the gas-phase ligand exchange Hf(CH3)Cl3 + Al(CH3)3 → Hf(CH3)2Cl2 + Al(CH3)2Cl by collision-limit rate theory on PBE0-D3(BJ)//ωB97X-D3(BJ) (remark: not checked against measurements; no saddle was found, and the real rate may be far lower) → upper limit to log₁₀ k at 100 °C (high-pressure limit, k in cm³ molecule⁻¹ s⁻¹) -12.1, upper limit to log₁₀ k at 200 °C (high-pressure limit, k in cm³ molecule⁻¹ s⁻¹) -11.4, upper limit to log₁₀ k at 300 °C (high-pressure limit, k in cm³ molecule⁻¹ s⁻¹) -10.8, upper limit to log₁₀ k at 400 °C (high-pressure limit, k in cm³ molecule⁻¹ s⁻¹) -10.5
gas-phase reaction VCl₄ + HCOOH → V(HCOO)Cl₃ + HCl by collision-limit rate theory on r²SCAN-D4//ωB97X-D3(BJ) (remark: the same calculation in ωB97M-V missed its lab check on rates; no saddle was found, and the real rate may be far lower; a second search found a slower path, over a saddle) → upper limit to log₁₀ k at 100 °C (high-pressure limit, k in cm³ molecule⁻¹ s⁻¹) -12.4, upper limit to log₁₀ k at 200 °C (high-pressure limit, k in cm³ molecule⁻¹ s⁻¹) -11.8, upper limit to log₁₀ k at 300 °C (high-pressure limit, k in cm³ molecule⁻¹ s⁻¹) -11.5, upper limit to log₁₀ k at 400 °C (high-pressure limit, k in cm³ molecule⁻¹ s⁻¹) -11.2
gas-phase reaction Sn(OH)Cl + H₂O → Sn(OH)₂ + HCl by collision-limit rate theory on PW6B95-D3(BJ)//ωB97X-D3(BJ) (remark: the same calculation in ωB97M-V missed its lab check on rates; no saddle was found, and the real rate may be far lower) → upper limit to log₁₀ k at 100 °C (high-pressure limit, k in cm³ molecule⁻¹ s⁻¹) -19.4, upper limit to log₁₀ k at 200 °C (high-pressure limit, k in cm³ molecule⁻¹ s⁻¹) -17.3, upper limit to log₁₀ k at 300 °C (high-pressure limit, k in cm³ molecule⁻¹ s⁻¹) -15.9, upper limit to log₁₀ k at 400 °C (high-pressure limit, k in cm³ molecule⁻¹ s⁻¹) -14.9
the gas-phase ligand exchange Co(CH2CHCH2)(CO)3 + AlI3 → CoI(CO)3 + Al(CH2CHCH2)I2 by collision-limit rate theory on CCSD(T)//ωB97X-D3(BJ) (remark: not checked against measurements; no saddle was found, and the real rate may be far lower; a large T1 diagnostic; needs a change of spin, so may be far slower; another path, which needs no crossing of spins, may set the rate) → log₁₀ k∞ at 100 °C (upper limit, triplet PES, k∞ in cm³ molec⁻¹ s⁻¹) -20.9, log₁₀ k∞ at 200 °C (upper limit, triplet PES, k∞ in cm³ molec⁻¹ s⁻¹) -17.9, log₁₀ k∞ at 300 °C (upper limit, triplet PES, k∞ in cm³ molec⁻¹ s⁻¹) -15.9, log₁₀ k∞ at 400 °C (upper limit, triplet PES, k∞ in cm³ molec⁻¹ s⁻¹) -14.5